Calculated properties

r2SCAN run on MgCdSSe (#156), -2.4% equibiaxial strain in (10-10), other strain components zero finished: energy relative to the unstrained cell = 11.39 meV/atom, mean in-plane stress, positive in tension = -3.122 GPa